Simulation summary

[r2SCAN] hafnium niobium germanide HfNbGe in #139: interband ε_2 at 0.5 eV = 37, interband ε_2 at 0.75 eV = 36, interband ε_2 at 1 eV = 34, interband ε_2 at 1.25 eV = 28, interband ε_2 at 1.5 eV = 25, interband ε_2 at 2 eV = 23
[r²SCAN+rVV10] calcium indium tin telluride CaIn₂SnTe₄ in #10: interband ε_2 at 0.5 eV = 36, interband ε_2 at 0.75 eV = 20, interband ε_2 at 1 eV = 7.8, interband ε_2 at 1.25 eV = 3.7, interband ε_2 at 1.5 eV = 4.8, interband ε_2 at 2 eV = 22
[r2SCAN] copper palladium telluride Cu₂PdTe₄ in #74: interband ε_2 at 3 eV = 4.1, interband ε_2 at 5 eV = 7.1
[r2SCAN] Sr-Ag-In compound SrAg₂In₆ in #123: interband ε_2 at 0.5 eV = 94, interband ε_2 at 0.75 eV = 86, interband ε_2 at 1 eV = 71, interband ε_2 at 1.25 eV = 56, interband ε_2 at 1.5 eV = 38, interband ε_2 at 2 eV = 20
[r2SCAN] BaPd3S4 in Pm-3n: interband ε_2 at 0.5 eV = 11, interband ε_2 at 0.75 eV = 19, interband ε_2 at 1 eV = 14, interband ε_2 at 1.25 eV = 14, interband ε_2 at 1.5 eV = 16, interband ε_2 at 2 eV = 12
[r2SCAN] Pd12CuIn3 in P4/mmm: interband ε_2 at 0.5 eV = 151, interband ε_2 at 0.75 eV = 63, interband ε_2 at 1 eV = 31, interband ε_2 at 1.25 eV = 24, interband ε_2 at 1.5 eV = 26, interband ε_2 at 2 eV = 19
[r2SCAN] Ti-Pd-Au compound TiPd₃Au₄ in #71: interband ε_2 at 3 eV = 14, interband ε_2 at 5 eV = 5.4
[r2SCAN] Mg-Ag-Zn-Ga compound MgAg₄Zn₂Ga₂ in #12: interband ε_2 at 3 eV = 8.3, interband ε_2 at 5 eV = 2.9
[r2SCAN] Y-Ag-In compound Y₃AgIn₂ in #123: interband ε_2 at 3 eV = 10, interband ε_2 at 5 eV = 5.3
[r2SCAN] palladium platinum boride PdPt₂B₂ in #9: interband ε_2 at 0.5 eV = 7.2, interband ε_2 at 0.75 eV = 20, interband ε_2 at 1 eV = 23, interband ε_2 at 1.25 eV = 22, interband ε_2 at 1.5 eV = 20, interband ε_2 at 2 eV = 20
[r2SCAN] Mg-In-Ga compound Mg₂In₅Ga in #63: interband ε_2 at 3 eV = 6.0, interband ε_2 at 5 eV = 1.2
[r2SCAN] Ca4MgIn in C2/m: interband ε_2 at 3 eV = 4.2, interband ε_2 at 5 eV = 2.6